Simulation summary

crystal  case  theory  remark  result
amorphous form of Ga2O3  O atom (neighbours Ga at 1.84 Å (which has 4 O), Ga at 1.90 Å (5 O), Ga at 1.91 Å (5 O)), defect-free quenched configuration #1  LAK ΔSCF on r²SCAN geometries  not checked against measurements; a learned potential made the glass  core-level O 1s binding-energy shift (relative to its element's mean in the defect-free film) 0.22 eV
atomic Cl adlayer on Co/Si-terminated CoSi(100)  surface cell area 1.17 nm²  rev-vdW-DF2  the surface itself rearranges  work function (13.7 per nm²) 5.67 eV; mean Bader charge per adsorbate (13.7 per nm²) -0.61 e